At the r2SCAN level, BaIr2Sn2(100) surface (P4/nmm) (thickness t = 6.8 Å) shows an E_vac − EF of 3.50 eV.